binary-encounter-Bethe (BEB) theory on Hartree-Fock orbitals with an ωB97M-V threshold gives gaseous CoOF (name: fluorooxocobalt) (remark: not checked against measurements; its ionization threshold is unsure) an electron-impact TICS at 12 eV of 0.00661 Å².
binary-encounter-Bethe (BEB) theory on G0W0 levels//ωB97X-D3(BJ) predicts that gaseous VOCl2 (name: dichlorooxovanadium) (remark: not checked against measurements) has an electron-impact TICS at 12 eV of 0.0319 Å², an electron-impact TICS at 15 eV of 1.23 Å², an electron-impact TICS at 20 eV of 3.93 Å², an electron-impact TICS at 30 eV of 7.49 Å², an electron-impact TICS at 50 eV of 10.5 Å² and an electron-impact TICS at 70 eV of 11.2 Å².